Rb2UI4Cl2 (No. 12) by r2SCAN+U => abs(m_spin) on U (SOC) 1.79 μB, total spin moment (SOC included) 1.91 μB per formula unit
CrPd4Au (Pmmm) by DFT-r2SCAN => abs(m_spin) on Cr (SOC) 3.29 μB
Sr3PuN4 (No. 42) by DFT-r2SCAN => abs(m_spin) on Pu (SOC) 1.88 μB, abs(m_spin) on N (SOC) 0.13 μB, total spin moment (SOC included) 1.86 μB per formula unit
K2NpPuS4 (No. 10) by r2SCAN+rVV10 => abs(m_spin) on Np (SOC) 3.50 μB, abs(m_spin) on Pu (SOC) 4.61 μB, total spin moment (SOC included) 8.73 μB per formula unit